DFT results

[the study of a defect (r2SCAN, along one configuration coordinate)] ordered BeSn0.5Si0.5As2 (I-4), manganese replacing silicon (Mn_Si): FWHM of the defect emission band at 300 K = 0.24 eV, Huang-Rhys factor of the defect = 5.1